DFT results

r²SCAN predicts that Nb₅Se₄ (space group I4/m) has a shear modulus of 54 GPa and a Young's modulus of 141 GPa.
r²SCAN predicts that MgCoCrO4 (space group P4122) has a shear modulus of 74 GPa and a Young's modulus of 198 GPa.
RPBE predicts that Ca₄Ge₃Ni (100) (space group C2/m) has an adsorption energy of whole N2 in RPBE of -0.97 eV.
r²SCAN gives O₅SiZn₂ (space group Imm2) a net magnetic moment of 0.00 μB per atom.
r²SCAN predicts that BaLaPd₄Ra₂ (space group Pmm2) has a bulk modulus of 42 GPa.
r²SCAN predicts that LiSe₈Sn₄ (011̄5) (space group R3̄m) has a surface energy of 0.24 J/m².
HSE06, of the electrons alone, at long wavelengths gives yttrium oxytungstate (Y₂WO₆) (space group P2₁2₁2₁) a birefringence of 0.028 and a refractive index of 2.010.
r²SCAN gives Mo₆N₃₆RbSi₁₈Ta₃ (space group P6̄m2) a volume of 13.0 Å³ per atom.
r²SCAN gives Ga₂GeLi₂O₈Ti (011̄2) (space group R3) (remark: may be polar) a surface energy of 1.32 J/m².
r²SCAN gives AlF₅Mg (space group C2/c) a volume of 11.2 Å³ per atom.
r²SCAN gives NbNiP (space group Pnma) a density of 7.86 g/cm³, an energy above competing phases of -28 meV/atom, a cohesive energy of 5.74 eV/atom and a states at Fermi level of 0.17 per eV per atom.
PBEsol predicts that CsIn₄Ta₆Ti₄ (space group P4/mmm) has a bulk modulus of 51 GPa.
r²SCAN gives Au₆Mg₉Pt (space group Pm3̄m) a density of 9.40 g/cm³, an energy above competing phases of 35 meV/atom, a cohesive energy of 3.18 eV/atom and a states at Fermi level of 0.29 per eV per atom.
r²SCAN gives the (111) surface of MgCoGa2 (space group I4/mmm) (remark: perhaps lowered by a distortion) a surface energy of 0.63 J/m².
r²SCAN predicts that As₅CaLa₃NaPt₅ (space group Cc) has a bulk modulus of 94 GPa.
PBEsol gives B₅BiHf₃ (space group P6̄m2) a net magnetic moment of 0.00 μB per atom.
HSE06 gives Ba2Sr3CaSi2O10 (space group Cmmm) a density of 5.03 g/cm³ and an energy above competing phases of 40 meV/atom.
r²SCAN predicts that the (100) surface of ThP (space group Fm-3m) has a surface energy of 0.95 J/m².
r²SCAN predicts that Au₃C₂TaTi₂ (space group R3̄m) has a net magnetic moment of 0.00 μB per atom.
r2SCAN+rVV10 gives CdLi₂SnTe₄ (space group Pmn2₁) a net magnetic moment of 0.00 μB per atom.
r²SCAN gives CGaMo₂ MAX phase a formation energy of -0.13 eV per atom.
r²SCAN gives a neutral lutetium-site vacancy in lutetium oxyhydride (LuHO) (space group F4̄3m) (Lu-rich) a formation energy of 8.30 eV.
r²SCAN gives NiPt₃W₂ (space group Pm) a net magnetic moment of 0.00 μB per atom.
r2SCAN+rVV10 predicts that AlSbO4 (space group I41md) has an electrons' distance to the next band at their edge of 2.39 eV, a holes' least distance to the next band, among the states near their edge of 0.62 eV, a hole mass in the lightest direction of 1.32 mₑ, a hole mass in the heaviest direction of 1.88 mₑ, a distance from the holes' edge to the other spin's of 0.00 eV and a holes' distance to the next band at their edge of 0.70 eV.
r2SCAN+U+rVV10 gives tetragonal barium peroxide (space group I4/mmm) a density of 5.74 g/cm³. Experimentally, it has a density of 5.43 g/cm³ (tetragonal).
r²SCAN predicts that the (101) surface of FeNiSi4 (space group P4/mmm) (slab: large) has an adsorption energy of H by r2SCAN of -0.59 eV.
HSE06 gives BaSrTcO5 (space group Pnma) a calculated least direct gap of 1.29 eV.
r2SCAN+rVV10 predicts that Be₄CuPd (space group F4̄3m) has a density of 6.11 g/cm³, an energy above competing phases of -6 meV/atom, a cohesive energy of 4.32 eV/atom and a states at Fermi level of 0.23 per eV per atom.
r2SCAN+U gives HfO₃V (space group R3̄) a density of 7.78 g/cm³.
r2SCAN+rVV10 gives Mo₃NaTe₃ (space group P6₃/m) a volume of 24.4 Å³ per atom.
r²SCAN predicts that the (01-18) surface of YHf2ZrN4 (space group R-3m) has a work function of 1.85 eV.
r2SCAN+rVV10 gives BaN₄PaW (space group P4/nmm) a volume of 14.7 Å³ per atom.